DFT results

* Hf4Nb5H7 (No. 107): r²SCAN, from the Fermi surface average Drude plasma frequency 4.55 eV
* Ti3Mo2Si3C (No. 193): r²SCAN, from the Fermi surface average Drude plasma frequency 3.52 eV
* ThPd2H (No. 139): r²SCAN+rVV10, from the Fermi surface average Drude plasma frequency 3.97 eV
* Cs2Tc3Ge3 (No. 187): r²SCAN+rVV10, from the Fermi surface average Drude plasma frequency 1.96 eV
* SrNb6O (No. 129): r²SCAN+rVV10, from the Fermi surface average Drude plasma frequency 4.54 eV
* ZrTeI (No. 59): r²SCAN+rVV10, from the Fermi surface average Drude plasma frequency 3.35 eV
* ThC2 (P3121): r²SCAN+rVV10, from the Fermi surface average Drude plasma frequency 5.06 eV
* TaSn2 (Fddd): r²SCAN, from the Fermi surface average Drude plasma frequency 3.52 eV
* L12 LaPd3 (No. 221): r²SCAN, from the Fermi surface average Drude plasma frequency 4.64 eV
* K2TlPb (No. 121): r²SCAN+rVV10, from the Fermi surface average Drude plasma frequency 3.12 eV
* Zr5Si3S (P63/mcm): PBEsol, from the Fermi surface average Drude plasma frequency 2.71 eV
* Rb3Tl5 (No. 15): r²SCAN+rVV10, from the Fermi surface average Drude plasma frequency 1.80 eV
* Re2Al (No. 139): r²SCAN+rVV10, from the Fermi surface average Drude plasma frequency 4.90 eV
* Mg2Pd2Sn (No. 166): r²SCAN, from the Fermi surface average Drude plasma frequency 6.76 eV
* NiAs-type scandium monotelluride (No. 194): r²SCAN, from the Fermi surface average Drude plasma frequency 3.09 eV
* BaGa2H2 (P-3m1): r²SCAN+rVV10, from the Fermi surface average Drude plasma frequency 1.29 eV
* Ca7Tl2N2Te (No. 65): r²SCAN+rVV10, from the Fermi surface average Drude plasma frequency 1.16 eV
* HoCuSb2 (No. 129): r²SCAN+rVV10, from the Fermi surface average Drude plasma frequency 5.23 eV
* Zr2PTe2 (No. 164): r²SCAN, from the Fermi surface average Drude plasma frequency 3.53 eV
* Ca2Ga2As (No. 164): r²SCAN, from the Fermi surface average Drude plasma frequency 1.90 eV
* Ba4Pd3P5 (R3): r²SCAN, from the Fermi surface average Drude plasma frequency 1.51 eV
* Ca2PdH5 (No. 71): r²SCAN+rVV10, from the Fermi surface average Drude plasma frequency 3.91 eV
* Mn2Fe2N (No. 123): r²SCAN, from the Fermi surface average Drude plasma frequency 2.78 eV
* ThFe3Ni2 (No. 191): r²SCAN, from the Fermi surface average Drude plasma frequency 3.72 eV
* Ta3Te2 (Cmme): r²SCAN+rVV10, from the Fermi surface average Drude plasma frequency 1.15 eV
* Y3Ru2Ge3 (No. 63): r²SCAN+rVV10, from the Fermi surface average Drude plasma frequency 2.18 eV
* WGa2Ge (No. 136): PBE, from the Fermi surface average Drude plasma frequency 2.58 eV
* YSi3 (No. 139): r²SCAN, from the Fermi surface average Drude plasma frequency 4.14 eV
* Y3Pd2Si3 (No. 63): r²SCAN, from the Fermi surface average Drude plasma frequency 2.58 eV
* CsPdH4 (No. 123): r²SCAN+rVV10, from the Fermi surface average Drude plasma frequency 4.86 eV
* Sr2PtGaGe2 (P3m1): r²SCAN+rVV10, from the Fermi surface average Drude plasma frequency 3.40 eV
* SrMgIn8 (No. 83): r²SCAN, from the Fermi surface average Drude plasma frequency 5.52 eV